Calculated properties

Within r2SCAN, Ta2W5Mo5 (C2/m) is found to have a nearest neighbours (W–Mo) of 2.70 Å, a nearest neighbours (Mo–Mo) of 2.75 Å and a nearest neighbours (Ta–W) of 2.76 Å.
LiIO2F2 (Cmcm) was studied in r2SCAN, where its nearest neighbours (I–O) equals 1.79 Å, its nearest neighbours (Li–O) equals 1.97 Å and its nearest neighbours (I–F) equals 2.03 Å.
Y5PdAu4 (P4/mmm) was studied in r2SCAN, where its nearest neighbours (Y–Pd) equals 3.05 Å and its nearest neighbours (Y–Au) equals 3.09 Å.
monoclinic Na3Mn(BO3)(PO4) (P2_1/m, No. 11) was studied in r2SCAN+U, where its nearest neighbours (B–O) equals 1.33 Å, its nearest neighbours (P–O) equals 1.53 Å, its nearest neighbours (Mn–O) equals 1.92 Å and its nearest neighbours (Na–O) equals 2.29 Å.
Within r2SCAN, VNi12Cu3 (P4/mmm) is found to have a nearest neighbours (Ni–Ni) of 2.46 Å, a nearest neighbours (V–Ni) of 2.46 Å and a nearest neighbours (Ni–Cu) of 2.47 Å.
Within r2SCAN, orthorhombic CsPaIrO6 (Imma, No. 74) is found to have a nearest neighbours (Ir–O) of 1.89 Å, a nearest neighbours (Pa–O) of 2.15 Å and a nearest neighbours (Cs–O) of 3.37 Å.
Within r2SCAN, Pd2Pt2Cu (Immm) is found to have a nearest neighbours (Pt–Pt) of 2.63 Å, a nearest neighbours (Pt–Cu) of 2.71 Å and a nearest neighbours (Pd–Cu) of 2.72 Å.
Within r2SCAN+U, triclinic Ac2NiOsO8 (P-1, No. 2) is found to have a nearest neighbours (Os–O) of 1.82 Å, a nearest neighbours (Ni–O) of 1.86 Å and a nearest neighbours (Ac–O) of 2.49 Å.
Within r2SCAN, tetragonal MgHf2CoIr2Al2 (P-4m2, No. 115) is found to have a nearest neighbours (Co–Al) of 2.69 Å, a nearest neighbours (Hf–Co) of 2.69 Å, a nearest neighbours (Hf–Ir) of 2.69 Å, a nearest neighbours (Ir–Al) of 2.69 Å and a nearest neighbours (Mg–Al) of 2.77 Å.
Within r2SCAN, orthorhombic Sc2ZrGa3 (Cmmm, No. 65) is found to have a nearest neighbours (Sc–Ga) of 2.88 Å and a nearest neighbours (Zr–Ga) of 2.90 Å.
monoclinic Tl2TeSe3 (C2/c, No. 15) was studied in r2SCAN+rVV10, where its nearest neighbours (Te–Se) equals 2.57 Å and its nearest neighbours (Tl–Se) equals 3.14 Å.
orthorhombic Mo3NiB3 (Cmcm, No. 63) was studied in r2SCAN, where its nearest neighbours (B–B) equals 1.86 Å, its nearest neighbours (Ni–B) equals 2.08 Å and its nearest neighbours (Mo–B) equals 2.30 Å.